Task: estimate the GGA-PBEsol result for Hf2TiN3 (C2/m) (-1% uniaxial strain along [001]).
Answer: longest center-to-vertex distance in the Ti coordination polyhedron 2.278 Å and strain averaged over the two transverse directions 0.267 %